First-principles data

At the r²SCAN level, the (10-10) surface of Rh2Pd7 (space group P-31m) (16.3 Å film) shows a work function of 4.68 eV.
At the HSE level, the rhombohedral TiMoC(112̄0) surface (space group No. 160) (4.5 Å thick) shows a work function of 3.49 eV.
According to HSE, the (010) surface of IrSbP (space group P21/c) (9.3 Å film) has a work function of 4.92 eV.
According to vdW-DF-cx, a slab cut parallel to the (101̄0) plane of La₂PdAl₆ (slab thickness of about 10 Å, surface indexed in the ordered cell) has a work function of 3.25 eV.
At the r²SCAN level, the monoclinic TiVS₃(100) surface (space group No. 11) (11.4 Å thick) (remark: doubtful) shows a work function of 5.05 eV.
According to HISS, a slab cut parallel to the (110) plane of Mn₄FePtNi₄ (thickness ≈ 9 Å, indices referred to the ordered cell, Cr substituted for the outermost Mn) has a work function of 3.96 eV.
According to HSE, a slab cut parallel to the (001) plane of TaPt₂ (film thickness ca. 8 Å, Miller–Bravais indices {11-20} in the hexagonal parent, V substitution at the outermost Ta positions) (remark: doubtful: this k-mesh is coarse for a metal) has a work function of 4.25 eV.
At the HSE level, the hexagonal Y₃RhIn₂Al₃(101̄0) surface (space group No. 189) (6.2 Å thick) shows a work function of 3.33 eV.
At the r²SCAN+SOC level, the tetragonal BaZnAlSi₂(100) surface (space group No. 119) (4.4 Å thick) shows a work function of 3.31 eV.
At the vdW-DF-cx level, the tetragonal PdCu₂(001) surface (space group No. 139) (4.5 Å thick) (remark: doubtful) shows a work function of 4.25 eV.
According to LDA+U, a slab cut parallel to the (101̄0) plane of GdPdSb (slab thickness of about 8 Å) has a work function of 4.74 eV.
At the HSE level, a Br atom occupying a Se lattice site (Br_Se) (next to 3 Ta) in a sheet of VTaCSe₂ (Br doping level: 5.56%) (remark: doubtful) shows a work function of 4.69 eV.
According to MS-PBEl, the tetragonal MgWRh₂(110) surface (space group No. 123) (10.1 Å thick) has a work function of 4.36 eV.
At the HSE level, a (11-20) film of CoCuSn4 (about 9 Å thick ({110} on the underlying cubic axes), with In for the outermost Sn) shows a work function of 4.27 eV.
According to r²SCAN, the orthorhombic Fe₅Al₆(001) surface (space group No. 71) (5.9 Å thick) (remark: doubtful) has a work function of 4.71 eV.
According to GGA-PBEsol, the orthorhombic Zr₂BN(100) surface (space group No. 63) (8.3 Å thick) has a work function of 3.64 eV.